Q: What does r²SCAN+rVV10 give for Sc$_{2}$Te$_{4}$Y (C2/m)?
A: The mean Bader effective charge Q$_{B}$ of Y is 1.74 e, the mean Bader effective charge Q$_{B}$ of Sc is 1.64 e and the mean Bader effective charge Q$_{B}$ of Te is -1.25 e.

Task: estimate the DFT-r2SCAN result for Cu$_{2}$Ga$_{2}$Hf (I4/mmm).
Answer: mean Bader effective charge Q$_{B}$ of Hf 1.60 e, mean Bader effective charge Q$_{B}$ of Cu -0.30 e and mean Bader effective charge Q$_{B}$ of Ga -0.50 e

Q: What does DFT-r2SCAN give for Ti7Nb3 (Immm)?
A: The mean Bader effective charge Q$_{B}$ of Ti is 0.63 e and the mean Bader effective charge Q$_{B}$ of Nb is -1.47 e.

Q: What does DFT-r2SCAN give for B$_{4}$Ir$_{4}$Mg (P4$_{2}$/nmc)?
A: The mean Bader effective charge Q$_{B}$ of Mg is 1.70 e, the mean Bader effective charge Q$_{B}$ of Ir is -0.56 e and the mean Bader effective charge Q$_{B}$ of B is 0.14 e.

Task: estimate the r²SCAN+U result for Ba2Mo2F11 (P32).
Answer: mean Bader effective charge Q$_{B}$ of Ba 1.75 e, mean Bader effective charge Q$_{B}$ of Mo 2.39 e and mean Bader effective charge Q$_{B}$ of F -0.75 e

Q: What does DFT-r2SCAN give for CuIn$_{2}$LaPt (P4/nmm)?
A: The mean Bader effective charge Q$_{B}$ of La is 1.64 e, the mean Bader effective charge Q$_{B}$ of Pt is -1.53 e, the mean Bader effective charge Q$_{B}$ of Cu is -0.47 e and the mean Bader effective charge Q$_{B}$ of In is 0.18 e.

Q: What does DFT-r2SCAN give for Nb$_{2}$O$_{15}$Ti$_{2}$Y$_{4}$ (Imm2)?
A: The mean Bader effective charge Q$_{B}$ of Y is 2.26 e, the mean Bader effective charge Q$_{B}$ of Ti is 2.36 e, the mean Bader effective charge Q$_{B}$ of Nb is 2.88 e and the mean Bader effective charge Q$_{B}$ of O is -1.30 e.

Task: estimate the DFT-r2SCAN result for B$_{4}$Co$_{4}$Y (P4$_{2}$/n).
Answer: mean Bader effective charge Q$_{B}$ of Y 1.81 e, mean Bader effective charge Q$_{B}$ of Co -0.05 e and mean Bader effective charge Q$_{B}$ of B -0.40 e

Q: What does DFT-r2SCAN give for RbSe2IO8 (C2/m)?
A: The mean Bader effective charge Q$_{B}$ of Rb is 0.93 e, the mean Bader effective charge Q$_{B}$ of Se is 2.90 e, the mean Bader effective charge Q$_{B}$ of I is 1.73 e and the mean Bader effective charge Q$_{B}$ of O is -1.06 e.

Q: What does r²SCAN+rVV10 give for NO$_{7}$Te$_{2}$ (Pnma)?
A: The mean Bader effective charge Q$_{B}$ of N is 0.93 e, the mean Bader effective charge Q$_{B}$ of Te is 2.51 e and the mean Bader effective charge Q$_{B}$ of O is -0.85 e.

Q: What does DFT-r2SCAN give for NbZn$_{5}$Zr$_{6}$ (Immm)?
A: The mean Bader effective charge Q$_{B}$ of Zr is 1.06 e, the mean Bader effective charge Q$_{B}$ of Nb is -0.88 e and the mean Bader effective charge Q$_{B}$ of Zn is -1.10 e.

Task: estimate the DFT-r2SCAN result for Au$_{5}$Sb$_{2}$Sn (P2$_{1}$/m).
Answer: mean Bader effective charge Q$_{B}$ of Au -0.40 e, mean Bader effective charge Q$_{B}$ of Sn 0.81 e and mean Bader effective charge Q$_{B}$ of Sb 0.60 e